{"formula": "a-InGaZnO (In:Ga:Zn = 3:1:1)", "case": "Zn atom (bonded to 4 O at 1.91 to 2.03 Å) (the higher in coupling of 2 such), defect-free quenched configuration #1", "xc": "r²SCAN with semicore states", "remark": "such values missed their lab check; a learned potential made the glass; the sign means little, as η is near 1", "⁶⁷Zn quadrupolar coupling constant C_Q [MHz]": 15.0}
{"formula": "TiCl4 on p(2×1)-O/W(110), 0.5 ML O in threefold hollows", "case": "molecular adsorbate, areal density 0.88 nm⁻²", "xc": "RPA@PBEsol//r²SCAN+rVV10", "remark": "not checked against measurements; partly dissociated, with a bond stretched by over 18%; at best metastable, as a reacted form is lower in r2SCAN+rVV10", "adsorption energy E_ads (negative = exothermic) [eV]": -1.55}
{"formula": "Al(CH3CH(CH2)CH3)F adsorbed on Al-terminated γ-TiAl(110)", "xc": "r²SCAN+rVV10//rev-vdW-DF2", "remark": "the same calculation in rev-vdW-DF2 missed its lab check; the slab's lower magnetic state isn't used", "formation energy referenced to solid Al and gas-phase CH4, HF and H2 [eV]": -0.13}
{"formula": "am-Ga2O3", "case": "O atom (bonded to 3 Ga; to 4 Ga without the defect; 2.87 Å from the defect) at an O vacancy holding one H (charge -1; as H on metal; the missing O was bonded to 3 Ga; nearest metals Ga at 1.3 Å, Ga at 1.6 Å, Ga at 2.6 Å, Ga at 3.5 Å and Ga at 3.5 Å)", "xc": "r²SCAN", "remark": "not checked against measurements; a learned potential made the glass; metals trap two of the electrons, and in HSE06 such forms are almost never as stable as charge +1; without the cell's charged background, about 0.2 eV higher per unit of positive charge; with the core hole its sign may differ", "O 1s XPS binding energy shift (initial-state approximation) referenced to the mean of all O sites in the defect-free film [eV]": -0.17, "initial-state contribution to the O 1s binding energy shift, referenced to the same atom with no defect present [eV]": -0.71}
{"formula": "monoclinic HfO2", "sg": "P21/c", "case": "F on O's site next to In on Hf's site, charge 0, on the O site with 3 Hf at 2.04 to 2.14 Å, atom: In with 6 O at 2.10 to 2.33 Å and 1 F at 2.37 Å, part of the defect", "xc": "r²SCAN", "net Bader charge on In in the ground state [e]": 2.02}
{"formula": "[Zn(C5H7O2)(H2O)4]⁺(aq)", "case": "octahedral, singlet, ligand bound by 2 carbonyl O; ligand, in any protonation state: acetylacetonate", "xc": "ωB97M-V/SMD//B3LYP-D4 with no outer waters", "Wiberg bond order from Zn to the ligand's carbonyl O": 0.14, "lowest Zn–O(H2O) WBI": 0.09, "highest Wiberg bond index (WBI) between Zn and a coordinated water molecule": 0.10}
{"formula": "reaction HBr* → Br* + H* on Si-terminated C54-TiSi2(111) precovered with 8.8 Br per nm²", "case": "surface cell area 1.36 nm²", "xc": "optB88-vdW//rev-vdW-DF2", "remark": "the same calculation in rev-vdW-DF2 missed its lab check on clean surfaces' barriers; the surface itself rearranges; the layer has a lower arrangement that the search missed; the layer rearranges into a higher form than its reference, and a lower one may exist; the search may have missed a lower arrangement of the layer; may include a further rebuilding of the surface; the layer is metastable", "reverse barrier referenced to the products adsorbed separately [eV]": 2.03}
{"formula": "bismuth-doped SiGe (F-43m) with a dopant concentration of 2.2×10²⁰ atoms/cm³ (0.926% of the silicon replaced)", "case": "neutral dopants arranged periodically in an ordered alloy, fixed undoped r2SCAN cell, without spin-orbit interaction", "xc": "LAK on r²SCAN geometries", "remark": "not checked against measurements; the Fermi level is uncertain", "electron Fermi energy referenced to the conduction band edge [eV]": 0.125}